Simulation summary

AlGa$_{2}$Sb$_{3}$(100) in Cmc2$_{1}$, 13.0 Å thick layer; HSEsol; theoretical smallest direct gap: 1.611 eV
Pt3TiTeSe7 in Cm; optB88-vdW; density of states within about 0.4 eV of the Fermi level: 0.272 states/eV per atom
ordered LiBr$_{0.5}$I$_{0.5}$ in I-42d; DFT (r2SCAN); hole mass (harmonic mean over directions): 1.470 m_e
copper(I) tetrathiophosphate in I-42m, substitutional Ge impurity at the P site (Ge$_\text{P}$), site fraction 1/4; DFT (r2SCAN); theoretical widest gap near the Fermi level: 1.118 eV; theoretical gap between filled and empty levels: 0.000 eV
Ba2IrPdIn4 in Amm2, (010) surface, 9.0 Å film; DFT (r2SCAN); work function: 3.27 eV
ZnMg$_{2}$O$_{3}$ in Ama2, substitutional S impurity at the O site (S$_\text{O}$) (site 1 of 3), site fraction 1/12; B1WC; theoretical widest gap near the Fermi level: 3.146 eV; theoretical gap between filled and empty levels: 3.146 eV
CoMn$_{2}$O$_{6}$ in C2/m, 2D sheet, number of layers: 1; DFT (r2SCAN) (remark: not the ground state); ionization potential: 8.45 eV
ordered In$_{0.25}$Al$_{0.75}$P$_{0.5}$Sb$_{0.5}$ in P3m1, neutral Sb on the In site (Sb$_\text{In}$), 32-atom cell, μ$_{i}$ = μ$_{i}$(pure element); TM; defect formation energy: 1.94 eV
WCoMg$_{2}$O$_{6}$ in R3; DFT (r2SCAN); lattice constant a: 5.127 Å; lattice constant c: 13.86 Å
ordered Ba$_{0.8}$Sr$_{0.2}$Zn in P4/mmm; rev-vdW-DF2; density of states within about 0.2 eV of the Fermi level: 0.834 states/eV per atom
Pt5NiGeSi2 in C2, neutral Pt-on-Ge antisite, 36-atom cell; DFT (PBEsol); density of states within about 0.4 eV of the Fermi level: 0.362 states/eV per atom
MoNbTi(11-20) in P3m1, 8.9 Å thick layer; r²SCAN+D3(BJ)-ATM+SOC; work function: 4.48 eV
ordered In$_{0.8}$Ga$_{0.2}$P$_{0.6}$As$_{0.4}$(100) in Imm2, 4.1 Å thick layer; DFT (r2SCAN); electron affinity: 3.58 eV
RuIn2BiO8 in Cmmm, neutral Ru-on-In antisite, 24-atom cell, from the pure elements; DFT (PBEsol) (remark: doubtful); defect formation energy: 1.18 eV
Ga2B2As3Sb in P1; hybrid DFT (HSE06); onset of strong absorption (10 per μm): 2.695 eV; reflectance at 589 nm: 33.53 %; refractive index at 589 nm: 3.743; extinction coefficient at 589 nm: 0.175; refractive index at 193 nm: 1.846; extinction coefficient at 193 nm: 3.161
NbTa$_{2}$HfN$_{4}$ in P3m1; vdW-DF-cx; density of states within about 0.4 eV of the Fermi level: 0.236 states/eV per atom